Calculated properties

reaction of [Ir(H₂O)₆]³⁺ with C₂H₃N₃ in water to yield [Ir(C₂H₃N₃)(H₂O)₅]³⁺ and H₂O, ligand, in any protonation state: 1,2,4-triazole / ωB97M-V/C-PCM//B3LYP-D4 with no outer waters (remark: the same calculation in ωB97M-V/SMD missed its lab check) / log K for binding at 25 °C 15.6
reaction [Ag(C₂O₄)(H₂O)₂]⁻(aq) + C₂O₄²⁻(aq) ⇌ [Ag(C₂O₄)₂]³⁻(aq) + 2 H₂O, ligand, in any protonation state: oxalate / r2SCAN-D4/SMD//B3LYP-D4 with no outer waters (remark: the same calculation in ωB97M-V/SMD missed its lab check; the method's mean absolute error on like measurements is 10.1 log units) / log K for binding at 25 °C 4.8
[Mn(C₃H₄N₂)(H₂O)₅]²⁺(aq) + C₃H₄N₂(aq) ⇌ [Mn(C₃H₄N₂)₂(H₂O)₅]²⁺(aq), ligand, in any protonation state: pyrazole / r2SCAN-D4/SMD//B3LYP-D4 with no outer waters (remark: the same calculation in ωB97M-V/SMD missed its lab check; the method's mean absolute error on like measurements is 10.1 log units) / log K for binding at 25 °C -2.7
aqueous equilibrium [Co(NO3)2(H2O)3] + NO3⁻ ⇌ [Co(NO3)3(H2O)3]⁻, ligand, in any protonation state: nitrate / LC-ωPBE-D3(BJ)/SMD//B3LYP-D4 with no outer waters (remark: the same calculation in ωB97M-V/SMD missed its lab check; the method's mean absolute error on like measurements is 10.4 log units) / log K for binding at 25 °C -1.3
formation of [Mn(H₂PO₄)₂(H₂O)₄] from [Mn(H₂PO₄)(H₂O)₅]⁺ and H₂PO₄⁻ in aqueous solution with loss of H₂O, ligand, in any protonation state: phosphate / r2SCAN-D4/SMD//B3LYP-D4 with no outer waters (remark: the same calculation in ωB97M-V/SMD missed its lab check; the method's mean absolute error on like measurements is 10.1 log units) / log K for binding at 25 °C 7.4
formation of [Fe(CN)₃(H₂O)₃] from [Fe(CN)₂(H₂O)₄]⁺ and CN⁻ in aqueous solution with loss of H₂O, ligand, in any protonation state: cyanide / r2SCAN-D4/SMD//B3LYP-D4 with 12 explicit outer waters (remark: the same calculation in ωB97M-V/SMD missed its lab check; the method's mean absolute error on like measurements is 2.9 log units) / log K for binding at 25 °C 12.5
aqueous complexation reaction [Ir(H₂O)₆]³⁺ + C₂H₂N₃⁻ = [Ir(C₂H₃N₃)(OH)(H₂O)₄]²⁺ + H₂O, ligand, in any protonation state: 1,2,4-triazole / LC-ωPBE-D3(BJ)/SMD//B3LYP-D4 with no outer waters (remark: the same calculation in ωB97M-V/SMD missed its lab check; the method's mean absolute error on like measurements is 10.4 log units) / log K for binding at 25 °C 29.8
aqueous-phase ligand exchange [Ag(C₃H₄N₂)(OH)] + C₃H₃N₂⁻ ⇌ [Ag(C₃H₃N₂)₂]⁻ + H₂O, ligand, in any protonation state: imidazole / ωB97M-V/SMD//B3LYP-D4 with 12 explicit outer waters plus a DLPNO-CCSD(T) correction found without them (remark: the same calculation in ωB97M-V/SMD missed its lab check; the method's mean absolute error on like measurements is 2.3 log units) / log K for binding at 25 °C 6.0